formula	symmetry	case	functional	remark	result	measured
ordered In0.5GaAl0.5O3	P1	-	LDA	-	V/N 10.8 Å^3/atom	-
wurtzite MgO	P63mc	(10-10) surface, 11.4 Å film	PBEsol+D3(BJ)	-	ionization energy 5.50 eV	MgO (Fm-3m): ionisation energy = 6.7 eV (MIES)
VW3Ge2Si6	C2/m	(100) surface plane, 7.9 Å film	PBEsol	-	average nearest-neighbor distance ⟨dNN⟩ 2.528 Å; film thickness measured between the outermost atomic centers 7.063 Å; minimum interatomic distance 2.417 Å	-
AlCu	P-6m2	(11-20) surface plane, 8.3 Å film	PBEsol	-	density of states N(E) averaged over approximately EF ± 0.2 eV 0.365 states/eV per atom	-
stishovite (silicon dioxide)	P42/mnm	(101) surface plane, 6.8 Å film	HSE06@PBE	-	E_vac − E_CBM 2.10 eV	SiO2 (phase not stated): electron affinity = 0.9 eV
RuCuAl2	P4/mmm	(110) surface plane, 6.4 Å film	PBEsol	-	E_vac − EF 4.80 eV	-
In2S3 (indium(III) sulfide)	R-3c	(0001) surface plane, 8.7 Å film	PW91	doubtful: it includes the strain energy of another functional's geometry	surface energy per unit area 0.01 J m⁻²	-
Y3Se2S	Immm	-	PBE	-	density of states N(E) averaged over approximately EF ± 0.4 eV 0.430 states/eV per atom	-
rock-salt titanium mononitride	-	neutral Ti vacancy, 32-atom cell, N-rich	r2SCAN	-	E_form -0.59 eV	-
Cd4Se2STe	Pm	-	PBEsol	-	bulk modulus K 52 GPa	-
H2Cd2O2BrCl	P3m1	(11-20) surface plane, 7.4 Å film	HSE06	-	E_vac − E_CBM 3.69 eV	-
VMo3Te8	Pm	-	LDA	-	density of states N(E) averaged over approximately EF ± 0.4 eV 0.407 states/eV per atom	-
NbSeSBr2	C2/m	atomically thin sheet, 1 layer	HSE06@PBE	-	E_vac − E_CBM 3.83 eV	-
CoCuRh4O8	F-43m	-	PBEsol	-	V/N 10.8 Å^3/atom	-
Li2ClF	P4/mmm	(110) surface plane, 16.5 Å film	PBEsol	-	E_vac − E_CBM 1.22 eV	-
Ga2Al6SiN7	Pm	far pair	PBEsol	-	E_int of the pair (< 0 for attraction) -0.958 eV	-